Within r2SCAN meta-GGA, Ta2GaC (R3m, rhombohedral) (remark: without LO-TO splitting) is found to have a highest-frequency Γ mode without LO–TO splitting of 660 cm⁻¹.